Calculated properties

## hydroxylated monoclinic HfO2(001), with 7.6 bridging OH per nm², band of the O-H stretch of weakly hydrogen-bonded OH bonded to two Hf (2 modes per cell) at the reacting site after the step O-H* + HfCl4 → O-HfCl3* + HCl, 1.1 nm² cell
r2SCAN+rVV10 results
remark: the product may have lower forms
mean length of the stretching bonds: 0.964 Å
Cartesian force constant between the bond's two atoms (along the bond): 47.9 eV/Å²
hydrogen-bond length from H to Cl: 2.54 Å

## otherwise hydrogen-saturated 2×1 silicon (001) surface, band of the C-H stretch of CH bonded to C and Si (2 modes per cell) at the reacting site after the step C2H2(g) → C2H2* (at the two atoms of one dimer (bare Si and bare Si)), lateral cell size 2.4 nm²
PBEsol results
remark: the product may have lower forms
mean length of the stretching bonds: 1.100 Å

## clean Al(111), band of the Al-Cl stretch of Cl bonded to Al (one mode per cell) at the reacting site after the step HfCl4 → HfCl3* + Cl*, lateral cell size 1.1 nm²
PBEsol results
remark: the product may have lower forms
mean length of the stretching bonds: 2.179 Å

## hydroxylated alpha-Al₂O₃ (11̄02) carrying 4.1 × 10¹⁴ terminal and 4.1 × 10¹⁴ bridging OH per cm², band of the Al-O stretch of OH bonded to Al (mixed with the motion of the slab's own bonds; 5 modes per cell), lateral cell size 1.2 nm²
r2SCAN+rVV10 results
mean length of the stretching bonds: 1.789 Å
Cartesian force constant between the bond's two atoms (along the bond): 13.5 eV/Å²
share of the named motion in the band: 75 %